According to DFT (r2SCAN), TiCuSi (Pnma) has an average interband dielectric loss factor ε″ over the 800–2500 nm band of 29. According to DFT (r2SCAN), Zr4Au3 (I4/mmm) has an average interband dielectric loss factor ε″ over the 800–2500 nm band of 31. At the DFT (r2SCAN) level, TaVIrPt (Pmmm) shows an average interband dielectric loss factor ε″ over the 800–2500 nm band of 34. According to DFT (r2SCAN), Al$_5$PtY (P4/mmm) has an average interband dielectric loss factor ε″ over the 800–2500 nm band of 19. At the DFT (r2SCAN) level, Ta$_4$GeP (P4/mcc) shows an average interband dielectric loss factor ε″ over the 800–2500 nm band of 42. According to DFT (r2SCAN), MnCr$_3$ (P4/mmm) has an average interband dielectric loss factor ε″ over the 800–2500 nm band of 20. According to DFT (r2SCAN), ZnPuPN (R$\bar{3}$m) has an average interband dielectric loss factor ε″ over the 800–2500 nm band of 15. At the DFT (r2SCAN) level, PrMo6Se8 Chevrel phase shows an average interband dielectric loss factor ε″ over the 800–2500 nm band of 3.8.